Calculated properties

HISS predicts that a Si dangling bond (backed by three Si) near the interface of SiO2 on Si(001) (0.7 Å into the Si from interface 2, total charge +1, reaction: Si-H → bare Si + H in a nearby bond) (remark: one path at one site in one model; the products have a lower arrangement; the same calculation in HSE06 missed its lab check) has a ΔE_FS vs. neutral passivated site and a hole at the Si valence band maximum of 1.73 eV.